| compound | space group | case | functional | remark | result |
|---|---|---|---|---|---|
| Hf₂Ti₂C₃N | R3̄m, no. 166 | neutral vacancy on the Ti sublattice (VTi), 32-atom cell, from the pure elements | hybrid DFT (HSE06) | doubtful: it includes the strain energy of another functional's geometry | formation energy 7.42 eV |
| (010) CaAs₂ surface | Pnma, no. 62 | 5.7 Å film | DFT (LDA) | - | calculated band gap 0.00 eV |
| BaAg2VS4 | I222 | - | EV93 | - | net magnetic moment 0.13 μB per atom |
| (010) Ti₃Pt₂PdZn₂Al surface | Amm2, no. 38 | 6.4 Å film | HISS | - | density of states within about 0.2 eV of the Fermi level 0.508 states/eV per atom |